Calculated properties

formula; symmetry; theory; calculated VBM–CBM gap [eV]; measured
α-quartz SiO2; P3221; HSE06@PBE; 7.53; band gap 9.0 eV (quartz, approximate)